Simulation summary

non-crystalline In-Ga oxide of metal composition In:Ga = 2:1, O atom (bonded to 3 In and 1 Ga at 1.97 to 2.27 Å), undefected host, quenched structure no. 7; r²SCAN with semicore states (remark: such values missed their lab check; a learned potential made the glass); C_Q(¹⁷O): 3.35 MHz
β-Ga$_2$O$_3$ [C2/m], Co incorporated on the Ga sublattice (Co$_{\mathrm{Ga}}$), gallium site having 6 oxygen neighbours, mean distance 2.00 Å, excess of spin-up over spin-down worth 2 μB at charge 0 and 3 μB at charge -1, charge 0 relaxed to a metastable form; r²SCAN + one-dimensional multiphonon theory with HSE06 coupling (remark: a lower electronic state was found; the host also self-traps holes; from an extrapolated curve; other routes probably dominate; such values missed their lab check badly, and real capture can be far faster); σ$_p$ (direct multiphonon, 300 K, q = -1): 3.6e-16 cm²
β-Si$_3$N$_4$(0001) with NH$_2$ and NH coverages of 6.0 and 6.0 nm⁻², band of the Si-N stretch of NH2 bonded to Si (3 modes per cell) at the reacting site after the step N-H* + HfBr4 → N-HfBr3* + HBr, cell area 1.5 nm²; rev-vdW-DF2 (remark: such values missed their lab check in r2SCAN+rVV10; the product may have lower forms; less sure, as it couples to atoms that were held); harmonic freq. (intensity-weighted avg.): 829 1/cm
wurtzite GaN [P6$_3$mc], vacancy–Cd defect pair (V$_{\mathrm{Ga}}$–Cd$_{\mathrm{Ga}}$), net spin moment: 2 μB for charge 0, 3 μB for charge -1, metastable defect configuration for charge 0; HISS (remark: the same atoms are lower as another defect; may be a broken-symmetry spin state; the spin is unsure); mass-weighted structural difference ΔQ = (Σ m$_i$ ΔR_i²)^½ between charge states 0 and -1: 1.88 amu^½ Å; largest atom displacement on changing charge state, 0/-1: 0.15 angstrom
initially bare TiN(100), then modified (N replaced by 3 F: 8.4 per nm²), recoil ejection of F from the surface, kick along the outward normal to the F atom, which has 1 F-Ti bond to the surface and is outermost, 0.71 nm² cell at 0 K, one trajectory after a recoil of 7.522 eV; r²SCAN molecular dynamics (remark: the fragment may still share charge with the slab where its flight was stopped); net upward shift of the fluorine atom 6.35 fs into the trajectory: 0.54 angstrom; net upward shift of the fluorine atom 13.54 fs into the trajectory: 1.07 angstrom; net upward shift of the fluorine atom 20.4 fs into the trajectory: 1.50 angstrom; net upward shift of the fluorine atom 29.74 fs into the trajectory: 2.02 angstrom; net upward shift of the fluorine atom 40.13 fs into the trajectory: 2.54 angstrom; net upward shift of the fluorine atom 51.31 fs into the trajectory: 3.05 angstrom
surface reaction Mo(N(CH$_3$)$_2$)4(ads) → Mo(CH$_3$NCH$_2$)(N(CH$_3$)$_2$)3(ads) + H(ads) on Mo(110) at a preadsorbed Al coverage of 14.3 nm⁻², surface cell area 1.75 nm²; optB88-vdW//rev-vdW-DF2 (remark: the same calculation in rev-vdW-DF2 missed its lab check on clean surfaces' barriers; the barrier may be too high, as the path starts above the reactants' lowest state; it binds differently on the clean surface); change in transition-state energy from the clean surface, with both energies relative to the gas: 3.27 eV
amorphous Si$_2$N$_2$O surface with NH$_2$, OH and NH densities of 1.7, 3.4 and 3.4 nm⁻², respectively, Zr atom (bonded to 4 Cl, and to 2 N of the surface) of intact adsorbed ZrCl4, surface coverage 0.85 nm⁻²; PBEsol ΔSCF on r²SCAN+rVV10 geometries (remark: not checked against measurements; one small patch, and a learned potential made the glass; the surface is metastable, as it has a lower form; less sure for a transition metal in a compound); ΔE$_B$(Zr 3d5/2) relative to Zr bound to 4 Cl in ZrCl$_4$(g): -2.00 eV
wurtzite AlN, vacancy–Zr defect pair (V$_{\mathrm{Al}}$–Zr$_{\mathrm{Al}}$), charge -1, spin 1/2, about C1 symmetry, nucleus: N with 4 Al at 1.89 to 1.90 Å, 2.89 Å from the atom with the most spin, the higher in isotropic coupling's size of 2 such; DD-PBE0 on HSE06 geometries; isotropic hyperfine parameter A$_{iso}$ of ¹⁴N: 4.33 MHz; ¹⁴N dipolar HFCC A$_{dip}$ (A∥ = A$_{iso}$ + 2A_dip): 2.04 MHz; ¹⁴N quadrupole coupling constant e²qQ/h: -0.05 MHz; spin density integrated over the atom's Voronoi cell: 0.035 electrons
ZrSi2 [Cmcm], Cd on Si's site, the lowest of the inequivalent sites; r²SCAN; Bader charge on Cd: -0.22 e; magnetic moment on the Cd atom: 0 μB; trace of the relaxation volume tensor: 6.5 Å^3; minimum Cd-Si distance: 2.67 angstrom; minimum Cd-Zr distance: 2.92 angstrom
amorphous Ga-Zn oxide (Ga:Zn = 2:1), Ga atom (bonded to 4 O; 3.86 Å from the defect) at an O vacancy with two H 3.4 and 5.8 Å away (charge +2; as one H on metal and a hydroxyl; the missing O was bonded to 2 Ga and 1 Zn; the metals nearest to the vacant site are Ga at 1.7 Å, Ga at 2.0 Å, Zn at 2.2 Å, Ga at 3.3 Å and Zn at 3.4 Å); r²SCAN (remark: not checked against measurements; a learned potential made the glass; includes a lasting rearrangement of the glass; without the cell's charged background, about 0.2 eV higher per unit of positive charge; with the core hole its sign may differ); initial-state Ga 1s binding energy relative to the average for gallium in the defect-free film: 0.00 eV; initial-state Ga 1s core-level binding energy shift relative to the same atom in the defect-free structure: -0.19 eV
bare wurtzite ZnO(10-10), ordered monolayer of the sulfonic acid C4H10O3S (R-SO3H → RSO3* + H*, R = butyl, H* on a surface anion), 2.98 molecules per nm², 1 per cell; rev-vdW-DF2; N$_{gauche}$ in the tails: 0 per cell; ⟨N$_{bonds}$⟩ (molecule–surface): 2 per molecule; avg. bond length, adsorbate O to substrate Zn: 2.01 angstrom
clean (-111) face of HfO$_2$ in the monoclinic phase, surface Hf atom (bonded to 6 O, and to N of the adsorbate; 1.1 Å below the adsorbate-free surface's top heavy atom) beside intact adsorbed NF3, surface coverage 0.76 nm⁻²; r²SCAN ΔSCF on r²SCAN+rVV10 geometries (remark: its lab check passed, but had no case like this; at best metastable, as a reacted form is lower; less sure for a transition metal in a compound); Hf 4f7/2 CLS relative to the substrate component: 0.26 eV; initial-state Hf 4f7/2 chemical shift referenced to the substrate signal: 0.18 eV; final-state (screening) contribution to the Hf 4f7/2 binding energy shift from the substrate line: 0.08 eV
non-crystalline In-Ga oxide of metal composition In:Ga = 1:2, Ga atom (bonded to 3 O and 1 H; to 4 O without the defect; 1.69 Å from the defect) at an O vacancy holding two H (charge +2; as one H on metal and a hydroxyl; the missing O was bonded to 2 Ga; nearest metals Ga at 1.8 Å, Ga at 2.0 Å, Ga at 2.7 Å, In at 3.3 Å and In at 3.5 Å); LAK on r²SCAN geometries (remark: such values missed their lab check; a learned potential made the glass); C_Q (e²qQ/h) of ⁷¹Ga: -25.9 MHz
HfZrO4 [Pc], W on Hf's site next to interstitial H, net spin 2 μB at charge +1 and 1 μB at charge 0, in a metastable form at charge 0; HISS (remark: such values missed their lab check); E$_{opt}$ (vertical), electron photoionization to the conduction band from charge 0: 2.18 eV
TiSi$_2$ [Cmcm], vacancy-mediated In diffusion, substituting for Si, with an Si vacancy partner, cell setting a < c < b, rich conditions bounded by the elemental phases or by spontaneous vacancy formation, other compounds neglected; PBEsol on r²SCAN geometries (remark: the same calculation in r2SCAN missed its lab check; diffusion in real samples may be far faster); diffusion activation energy at the equilibrium vacancy concentration under Ti-rich conditions: 0.65 eV; diffusion activation energy at the equilibrium vacancy concentration under Si-rich conditions: 1.66 eV
amorphous InGaZnO_x (In/Ga/Zn molar ratio 3/2/1), O atom (bonded to 2 In and 1 Ga; 2.77 Å from the defect) (the higher in coupling of 2 such) at an O vacancy (charge +2; the missing O was bonded to 2 In and 1 Ga; nearest metals Ga at 2.1 Å, In at 2.4 Å, In at 2.4 Å, In at 3.5 Å and Ga at 3.7 Å); LAK on r²SCAN geometries (remark: such values missed their lab check; a learned potential made the glass); C_Q(¹⁷O): 4.82 MHz
interstitial H near the interface of ZrO2/SiO2 on Si(001), 2.1 Å into the amorphous SiO2 from interface 2, the first interface of SiO2 with ZrO2, bonded to 1 O at charge +1, bonded to 1 Zr at charge -1; HSE06 (remark: one site in one model; shallow levels aren't counted); q(E$_F$ = E$_{VBM}$), Si: 1 e; defect charge state with the Fermi level at the Si conduction band edge: -1 e
gaseous Yb(C11H24N3)(C5H5)2 (C11H24N3 has SMILES CC(C)[N-]C(=NC(C)(C)C)NC(C)C), from the crystal with space group Pbca, 8 formula units per primitive cell; rev-vdW-DF2; electric dipole moment: 4.11 D; mean distance between bonded ytterbium and nitrogen atoms: 2.267 angstrom; mean distance between bonded ytterbium and carbon atoms: 2.616 angstrom
corundum (Al$_2$O$_3$), N interstitial defect (N$_{\mathrm{i}}$), net spin moment: 1 μB for charge 0, 0 μB for charge -1, metastable defect configuration for charge -1; HISS (remark: from an extrapolated curve; such barriers missed their lab check, and real ones can be far lower); classical hole capture barrier at charge -1 from the configuration coordinate diagram: 1.42 eV
Cr-doped wurtzite GaN with Cr on 4.17% of cation sites, relaxed lattice parameters and positions (zero stress), one Ga$_{46}$Cr$_2$N$_{48}$ SQS, no configurational averaging; r²SCAN+rVV10 (remark: this method missed its lab check; the gap is narrow, which makes responses unsure); optical dielectric constant normal to the c-axis: 5.74; high-frequency relative permittivity ε$_∞$ along c: 5.75
reaction AlH3(N(CH3)3)* → AlH2(N(CH3)3)* + H* on Al/Ir-terminated IrAl(110) precovered with 2.9 PF3 per nm², surface cell area 1.02 nm²; RPBE//rev-vdW-DF2; E$_{TS}$ relative to the gas-phase reactant: -1.73 eV; change in transition-state energy from the clean surface, with both energies relative to the gas: 0.87 eV
Si [Fd-3m], substitutional Ta on the Si site at the 90° Shockley partial dislocation, Burgers vector 1/6⟨112⟩, line along ⟨110⟩, glide plane (111), core structure: glide set, with the single-period reconstruction, one defect per 15.4 Å of line; r²SCAN (remark: not checked against measurements); (0/-1) transition level above the bulk valence band maximum for the defect at the dislocation core: 0.41 eV; Fermi level above the bulk VBM at which the defect in the bulk changes between charge states +1 and 0: 0.15 eV; Fermi level above the bulk VBM at which the defect in the bulk changes between charge states 0 and -1: 0.51 eV
gas-phase protolysis TaH2(CH3O)Cp2 + CH3OH → TaH(CH3O)2Cp2 + H2; transition-state theory with Eckart tunneling on PW6B95-D3(BJ)//ωB97X-D3(BJ) (remark: the same calculation in ωB97M-V missed its lab check on rates; part of the path wasn't followed, so the barrier may be higher); log10 k at 100 °C (high-pressure limit, k in cm³ molecule⁻¹ s⁻¹): -27.6; log10 k at 200 °C (high-pressure limit, k in cm³ molecule⁻¹ s⁻¹): -24.8; log10 k at 300 °C (high-pressure limit, k in cm³ molecule⁻¹ s⁻¹): -23.0; log10 k at 400 °C (high-pressure limit, k in cm³ molecule⁻¹ s⁻¹): -21.7
reconstructed OH-terminated amorphous InGaZnO$_4$ after substitution of OH by F at an areal density of 3.4 nm⁻², recoil ejection of InF from the surface, InF kicked collectively along the outward normal, 4 In–O + 1 In–F bonds to the surface, In depth 1.99 Å below the top atom, cell area 1.16 nm², 0 K; r²SCAN (remark: a learned potential made the glass); ⟨d(In-O)⟩ to the surface before the kick: 2.21 angstrom; In–F bond length to the surface before the recoil: 2.19 angstrom; In–F distance inside the group before the recoil kick: 2.01 angstrom; total Bader charge of the group before recoil: 1.27 e; initial Bader charge of the In recoil atom: 2.01 e; mean Bader charge ⟨q_F⟩ of its bonding partners before the recoil: -0.74 e
Ta$_2$C [P-3m1], hafnium impurity atoms dissolved, chemical potentials bounded by the elemental phases or spontaneous vacancy formation, competing compounds not considered; optB86b-vdW on r²SCAN geometries (remark: the same calculation in r2SCAN missed its lab check); activation energy for Ta-vacancy-mediated diffusion at equilibrium under Ta-rich conditions, referenced to the most stable site: 8.58 eV; equilibrium activation energy for diffusion by the Ta vacancy mechanism, relative to its most stable site (C-rich limit): 7.58 eV
inward diffusion of C at the Al-terminated Al3Ti(110) surface, 1.4 C atoms/nm², from its most stable site up to 2.15 Å deep to that 2.15 to 5 Å deep; rev-vdW-DF2 + harmonic transition-state theory (remark: not checked against measurements; a whole plane shifted sideways, so it may depend on the slab's size); log10 k (k in s⁻¹) at 200 °C: -9.0; log10 k (k in s⁻¹) at 300 °C: -5.2; log10 k (k in s⁻¹) at 400 °C: -2.4
dissociation of adsorbed CH$_3$CH$_2$OH into adsorbed CH$_3$CHOH and H on the Rh(111) surface precovered with 1.9 MeCp ligands per nm², surface cell area 1.57 nm²; harmonic transition-state theory on r²SCAN+rVV10//rev-vdW-DF2 (remark: the same calculation in rev-vdW-DF2 missed its lab check on clean surfaces' barriers; the slab's lower magnetic state isn't used); log10 of the forward rate constant in s⁻¹ at 200 °C: 7.3; log10 of the forward rate constant in s⁻¹ at 300 °C: 8.3; log10 of the forward rate constant in s⁻¹ at 400 °C: 9.0; base-10 logarithm of the per-site reverse rate constant in s⁻¹ at 300 °C and unit coverages: 6.4
RuAl [Pm-3m], Cu–Cu solute pair (both atoms on Ru lattice sites), CsCl prototype, 108 sites in the supercell, d = 5.19 Å, site distance 5.17 Å, common host neighbours: 1; RPBE on rescaled r²SCAN geometries (remark: not checked against measurements); binding energy E$_b$ (positive values indicate an attractive interaction): -0.019 eV
cleavage of the Si–Cl bond in Si(SiH$_3$)$_3$–Cl (a cluster model of halogen-etched silicon) by HF in aqueous solution, 4 additional explicit water molecules, 1 M etchant, associative mechanism; ωB97M-V/SMD//B3LYP-D4 (remark: this method missed its lab check); ΔG‡ component at 25 °C from the electronic energy in vacuum: 1.3 kJ mol⁻¹; solvation contribution to the Gibbs free energy of activation (implicit solvent, 25 °C): -43.2 kJ mol⁻¹; zero-point vibrational energy (ZPVE) contribution to the Gibbs energy of activation at 25 °C: 15.8 kJ mol⁻¹; thermal enthalpy contribution to ΔG‡ at 25 °C: -2.9 kJ mol⁻¹; -TΔS term in the Gibbs free energy barrier at 25 °C: 63.3 kJ mol⁻¹
CH$_3$CH$_2$I* → CH$_3$CHI* + H* on Ru(0001) precovered with 9.8 CO/nm², surface cell area 1.02 nm²; optB88-vdW//rev-vdW-DF2 (remark: not checked against measurements; an adsorbed state may be short-lived); reaction energy relative to isolated adsorbed species, without coadsorbate interactions: 0.86 eV
single-layer In$_2$S$_3$ with an α-In$_2$Se$_3$-type structure, in a form with sixfold metals and the middle anion off-centre, on its own relaxed lattice; LDA (remark: not checked against measurements); total-energy difference E − E(polar): -74.68 meV per 5-atom cell
diamond-cubic Ge [Fd-3m], H–Si defect pair (H$_{\mathrm{i}}$–Si$_{\mathrm{Ge}}$), at the measured lattice, charge 0, spin 1/2, about C3v symmetry, nucleus: Ge with 4 Ge at 2.44 to 2.45 Å, 8.41 Å from the atom with the most spin, mean of 3 alike; HSE06 (remark: this charge is never the stable one; probably depends on the cell's size); spin density integrated over the atom's Voronoi cell: 0.012 electrons; N$_s$↑ − N$_s$↓ in the atom's PAW sphere: 0.004 electrons; integrated p spin density inside the atomic PAW sphere: 0.004 electrons